Simulation summary

According to GGA-PBEsol, UN in Fm-3m has a shear modulus of 72 GPa and a Young's modulus of 195 GPa. As measured, it has a shear modulus of 101 GPa (NaCl type) and a Young's modulus of 261.84 GPa (293 K).
At the r²SCAN level, Co3In2O8 in C2/m shows a shear modulus of 76 GPa and a Young's modulus of 203 GPa.
According to r²SCAN+rVV10, cubic KAlO2 has a shear modulus of 41 GPa and a Young's modulus of 108 GPa.
At the r²SCAN+rVV10 level, Hf3SnO8 in P-1 shows a shear modulus of 80 GPa and a Young's modulus of 212 GPa.